Computed values

* amorphous SiO2 with 4.1 OH/nm², reaction O-H* + HfCl4 → O-HfCl3* + HCl at a full inhibitor layer of dichlorodimethylsilane (bound by SiMe2Cl2 + H* → SiC2H6Cl* + HCl; 2.8 per nm²), less one molecule per cell,, cell footprint 1.45 nm²: r²SCAN+rVV10 (remark: not checked against measurements; one patch of a glass that a learned potential made; the slab has a lower form) ETS − E(separated reactants) -0.19 eV, activation barrier from the adsorbed state 0.71 eV, shift of the transition-state energy by the inhibitor, inhibited less uninhibited surface, each at its best site 0.54 eV, reaction energy before product desorption, relative to the separated reactants -0.33 eV, E(separated products) − E(separated reactants) -0.22 eV
* bare (0001) face of ruthenium, reaction [CHO2]* + Ru(EtCp)2 → EtCp* + [CHO2]Ru(EtCp)* (Ru(EtCp)2 = bis(ethylcyclopentadienyl)ruthenium) at a full inhibitor layer of HCOOH (bound by HCOOH → CHO2* + ½ H2; 7.6 per nm²), cell footprint 1.57 nm²: rev-vdW-DF2//r²SCAN+rVV10 (remark: not checked against measurements; from a constrained structure, not a true saddle; its electronic state is in doubt) ETS − E(separated reactants) 4.40 eV, activation barrier from the adsorbed state 5.16 eV
* amorphous HfO2 with 6.7 OH/nm², reaction O-H* + HfI4 → O-HfI3* + HI at a full inhibitor layer of acetylacetone (enol) (bound by Hacac + OH* → C5H7O2* + H2O; 3.3 per nm²), less one molecule per cell,, cell footprint 1.19 nm²: HSE06-D3(BJ)//r²SCAN+rVV10 (remark: not checked against measurements; an unconfirmed saddle; one patch of a glass that a learned potential made) ETS − E(separated reactants) -0.76 eV, activation barrier from the adsorbed state 1.34 eV, shift of the transition-state energy by the inhibitor, inhibited less uninhibited surface, each at its best site 1.84 eV
* bare (110) face of tungsten, reaction [C2H5S]* + Mo(CO)6 → [C2H5S]Mo(CO)5* + CO at a full inhibitor layer of ethanethiol (bound by EtSH → C2H5S* + ½ H2; 6.1 per nm²), less one molecule per cell,, cell footprint 1.48 nm²: rev-vdW-DF2//r²SCAN+rVV10 (remark: not checked against measurements; an unconfirmed saddle; other bonds change too) ETS − E(separated reactants) 0.50 eV, activation barrier from the adsorbed state 0.72 eV
* a-Si3N4 slab terminated by NH2 (4.3 nm⁻²) and NH (4.3 nm⁻²), reaction N-H* + RuCpEt(CO)2 → N-RuEt(CO)2* + CpH (RuCpEt(CO)2 = dicarbonyl(cyclopentadienyl)(ethyl)ruthenium) at a full inhibitor layer of acetylacetone (enol) (bound by Hacac + NH2* → C5H7O2* + NH3; 3.4 per nm²), less one molecule per cell,, cell footprint 1.16 nm²: optB88-vdW//r²SCAN+rVV10 (remark: not checked against measurements; an unconfirmed saddle; its edge-sharing tetrahedra may be unusually reactive; one patch of a glass that a learned potential made; the slab has a lower form) ETS − E(separated reactants) 1.47 eV, activation barrier from the adsorbed state 2.61 eV, shift of the transition-state energy by the inhibitor, inhibited less uninhibited surface, each at its best site 0.84 eV
* amorphous Al2O3 with 7.2 OH/nm², reaction O-H* + MoO2Cl2 → O-MoO2Cl* + HCl at a full inhibitor layer of pyridine (bound by pyridine → pyridine*; 0.9 per nm²), cell footprint 1.11 nm²: ωB97M-V//r²SCAN+rVV10 (remark: not checked against measurements; one patch of a glass that a learned potential made; the slab has a lower form) ETS − E(separated reactants) -0.82 eV, activation barrier from the adsorbed state 1.01 eV, E(separated products) − E(separated reactants) -1.12 eV